Relaxed structures from a DFT study of the reaction CH3CHCH2* → CH2CHCH2* + H* on Al/Co-terminated CoAl(110) precovered with 6.6 AlCl per nm²

They can include metastable forms and reference structures, such as a clean host or a free molecule. Learned potentials proposed many of the starting structures, and made any amorphous part.

A slab (Al38Cl6Co32), relaxed in rev-vdW-DF2 with the first 32 atoms held:
76
Lattice="9.8332 0 0 -3.2777 9.2708 0 0 0 25" pbc="T T F"
Al 0 0 6
Co 2.458 0 6
Al 4.917 0 6
Co 7.375 0 6
Co -0.819 2.318 6
Al 1.639 2.318 6
Co 4.097 2.318 6
Al 6.555 2.318 6
Al -1.639 4.635 6
Co 0.819 4.635 6
Al 3.278 4.635 6
Co 5.736 4.635 6
Co -2.458 6.953 6
Al 0 6.953 6
Co 2.458 6.953 6
Al 4.917 6.953 6
Co 0.819 1.159 8.007
Al 3.278 1.159 8.007
Co 5.736 1.159 8.007
Al 8.194 1.159 8.007
Al 0 3.477 8.007
Co 2.458 3.477 8.007
Al 4.917 3.477 8.007
Co 7.375 3.477 8.007
Co -0.819 5.794 8.007
Al 1.639 5.794 8.007
Co 4.097 5.794 8.007
Al 6.555 5.794 8.007
Al -1.639 8.112 8.007
Co 0.819 8.112 8.007
Al 3.278 8.112 8.007
Co 5.736 8.112 8.007
Al -0.002 0.009 10.027
Co 2.448 0.02 10.004
Al 4.924 0.015 10.006
Co -0.803 2.3 10.029
Al 1.651 2.311 10.048
Co 4.076 2.34 10.036
Al 6.548 2.307 10.005
Al -1.638 4.631 10.001
Co 0.825 4.617 10.007
Al 3.284 4.631 10.025
Co 5.717 4.643 10.015
Al -0.003 6.948 9.985
Co 7.367 6.945 9.996
Co 2.47 6.957 9.988
Al 4.908 6.962 10.018
Co 4.124 9.26 10.025
Co 5.744 1.169 11.941
Al 1.62 5.818 11.925
Al -1.619 8.088 11.927
Co 0.788 8.079 11.948
Al 0.012 3.469 11.999
Co 7.388 3.487 11.954
Al 6.553 5.786 11.996
Al 3.347 1.094 12.089
Al 8.146 1.195 12.125
Al 4.984 3.464 12.122
Co -0.819 5.775 12.077
Co 4.064 5.84 12.07
Co 5.759 8.099 12.085
Al 3.192 8.157 12.081
Co 0.82 1.141 12.176
Co 2.5 3.493 12.174
Al 8.115 4.465 13.873
Al 0.075 7.062 13.905
Al 1.687 2.312 14
Al 3.121 4.844 14.01
Al 4.911 6.976 13.965
Al -3.1 9.091 14.017
Cl 1.538 6.078 15.412
Cl -1.4 8.038 15.422
Cl 4.742 5.262 15.627
Cl 5.13 8.67 15.65
Cl 8.241 4.2 15.97
Cl 1.887 2.385 16.126
